Computed values

## K5LiO2Po (P4/mmm)
r²SCAN+D3(BJ)-ATM results
static dielectric constant κ: 7.0

## NiAl4Pb (P4/mmm)
r²SCAN results
remark: without LO-TO splitting
ω_max(Γ): 333 cm^-1

## Ta2Nb3VN6 (P-6m2)
r²SCAN results
resistivity ρ at 300 K: 29.1 uOhm cm

## Al5P2As3 (I-4m2), at 6 gigapascals
r²SCAN results
remark: without LO-TO splitting
ω_max(Γ): 481 cm^-1

## La3Ag (P4/mmm)
r²SCAN results
cell volume per atom: 31.9 Å³/atom

## NaLi2AcP2 (P-3m1)
r²SCAN results
remark: without LO-TO splitting
ω_max(Γ): 369 cm^-1

## Ca2HgGe (I4/mmm)
PBEsol results
cell volume per atom: 24.5 Å³/atom

## ZnPtAs (F-43m)
AM05 results
formation enthalpy: -0.32 eV per atom